DFT results

Q: What does GGA-PBEsol give for ordered WSi₁.₅Ge₀.₅ (Amm2, #38)?
A: The heat of formation is -0.06 eV/atom.